Within r²SCAN, the (001) surface of Sr2NF (space group Fd-3m) (13.2 Å film) is found to have an electron affinity χ of 1.3 eV. Within HISS, double perovskite Ca2ScOsO6 (remark: not the ground state) is found to have a largest atomic spin magnetic moment of 1.771 μ_B. Within N12, a neutral H interstitial in Ca3Mg2Ga4 (space group C2/m) (27-atom cell, from the pure elements) (remark: doubtful: it includes the strain energy of another functional's geometry) is found to have a formation energy of -0.1 eV. Within GGA-PBEsol, Al4Co4Ni4Cu3Ag (space group Immm, no. 71) is found to have a volumetric mass density of 7.923 g cm⁻³, a mean NN distance of 2.432 Å, a unit-cell edge length a of 6.384 Å, a b of 7.562 Å, a c lattice constant of 7.614 Å and a mean bond length at the Cu site for 12-fold coordination of 2.533 Å.